Simulation summary

When a C atom (in C6H17HfN3; bonded to 3 H and N; one of 5 alike) of the adsorbed product of the step O-Hf(NMe2)3* + O → O-Hf(NMe2)2(NMeCH2)* + OH (earlier: Hf(NMe2)4 binds at O-H and loses NMe2 as HNMe2) on (1̄11)-oriented monoclinic HfO₂ after surface hydroxylation (2.3 × 10¹⁴ terminal and 2.3 × 10¹⁴ bridging OH groups/cm²) (surface coverage 0.76 nm⁻²) is calculated with r2SCAN on r2SCAN+rVV10 geometries (remark: the product may have lower forms), the initial-state Bader charge of C (no core hole) is 0.34 e, the net Bader charge of the core-ionized carbon atom, core-hole charge included is -0.76 e, the change in adsorbate Bader electron population from the ground state to the core-hole state (overestimates electron transfer) is 0.18 and the range of initial-state C 1s core-level shifts among like atoms (max − min) is 0.25 eV. When a C atom (in a molecule with no bond to the surface; bonded to 4 C; one of 2 alike) of intact adsorbed 2,2,6,6-tetramethyl-3,5-heptanedione (enol) on SiO₂(101) (α-cristobalite, OSiMe3: 2.4 nm⁻², OH: 2.4 nm⁻²) (surface coverage 0.61 nm⁻²) is calculated with r2SCAN on r2SCAN+rVV10 geometries (remark: one of several forms of this termination), the initial-state Bader charge of C (no core hole) is 0.07 e, the net Bader charge of the core-ionized carbon atom, core-hole charge included is -0.99 e, the change in adsorbate Bader electron population from the ground state to the core-hole state (overestimates electron transfer) is 0.06 and the range of initial-state C 1s core-level shifts among like atoms (max − min) is 0.32 eV. We ran r2SCAN on r2SCAN+rVV10 geometries on a C atom (in C12H33HfN4, which has no bond to the surface; bonded to 2 H, N and C; C-N 1.50 Å, C-C 1.51 Å; one of 3 alike) of reacted Hf(NEtMe)4 (turned into C12H33HfN4 (with H from the slab, with no bond to the surface)) on Ru(0001), with a full layer of H in fcc hollows (coverage 0.63 per nm²) (remark: other products may be lower) and found that its initial-state Bader charge of C (no core hole) is 0.33 e and its range of initial-state C 1s core-level shifts among like atoms (max − min) is 0.50 eV. We ran r2SCAN on r2SCAN+rVV10 geometries on a C atom (in C6H14N; bonded to 3 H and C; C-C 1.54 Å; one of 2 alike) of the adsorbed product of the step SiH3(NiPr2) → SiH3* + NiPr2* on bare, unpassivated (101̄0) AlN (surface coverage 1.08 nm⁻²) (remark: the product may have lower forms) and found that its initial-state Bader charge of C (no core hole) is 0.05 e, its net Bader charge of the core-ionized carbon atom, core-hole charge included is -1.07 e, its change in adsorbate Bader electron population from the ground state to the core-hole state (overestimates electron transfer) is 0.17 and its range of initial-state C 1s core-level shifts among like atoms (max − min) is 0.15 eV. When a C atom (in C5MoO5; bonded to O and Mo; one of 5 alike) of reacted Mo(CO)6 (split into C5MoO5 (on O) and CO (on W)) on p(2×1)-O/W(110) (0.5 ML, threefold hollow) (surface coverage 0.88 nm⁻²) is calculated with r2SCAN on r2SCAN+rVV10 geometries (remark: other products may be lower), the initial-state Bader charge of C (no core hole) is 0.94 e, the net Bader charge of the core-ionized carbon atom, core-hole charge included is 0.35 e, the change in adsorbate Bader electron population from the ground state to the core-hole state (overestimates electron transfer) is 0.82 and the range of initial-state C 1s core-level shifts among like atoms (max − min) is 0.38 eV. When a C atom (bonded to 2 H and C, and to Ge of the surface) of intact adsorbed C2H4 on clean, dimerized Si₀.₅Ge₀.₅(100) with p(2x2) dimer buckling (surface coverage 0.82 nm⁻²) is calculated with r2SCAN on r2SCAN+rVV10 geometries (remark: one random arrangement of the alloy), the initial-state Bader charge of C (no core hole) is -0.31 e, the net Bader charge of the core-ionized carbon atom, core-hole charge included is -1.13 e and the change in adsorbate Bader electron population from the ground state to the core-hole state (overestimates electron transfer) is 0.58. When the point defect Sc_{Si} in 4H-silicon carbide (4H polytype, charge -1, on the Si site with 4 C at 1.88 to 1.89 Å, atom: C with 3 Si at 1.82 to 1.83 Å and 1 Sc at 2.11 Å, 2.1 Å from the defect) is calculated with r²SCAN, the ground-state partial charge on carbon from Bader analysis is -2.65 e and the shift in the QTAIM atomic charge of C from its value in the defect-free crystal is 0.08 e. When a C atom (in C7H9; bonded to 3 C, and to Ir of the surface) of the adsorbed product of the step Ru(EtCp)2 → Ru(EtCp)* + EtCp* on bare Ir(111) (coverage 0.98 per nm²) is calculated with r2SCAN on r2SCAN+rVV10 geometries (remark: the product may have lower forms), the initial-state Bader charge of C (no core hole) is -0.09 e, the net Bader charge of the core-ionized carbon atom, core-hole charge included is -1.09 e and the change in adsorbate Bader electron population from the ground state to the core-hole state (overestimates electron transfer) is 0.94.